Computed values

We ran r²SCAN on Cr3N (space group P6322) (remark: without LO-TO splitting) and found that its top zone-centre optical mode is 672 cm^-1. When InB3Sb4 (space group R3m, No. 160) (at 10 GPa) is calculated with r²SCAN (remark: without LO-TO splitting), the top zone-centre optical mode is 666 cm^-1.